r²SCAN predicts that Sc5SiSeS3 (Cm) has a mean distance from Se to its 6 nearest neighbours of 2.717 Å and a mean distance from S to its 6 nearest neighbours of 2.656 Å. r²SCAN predicts that Ca2LaInSe2S2 (P2/m, monoclinic) has a mean distance from Se to its 6 nearest neighbours of 3.007 Å and a mean distance from S to its 6 nearest neighbours of 3.006 Å.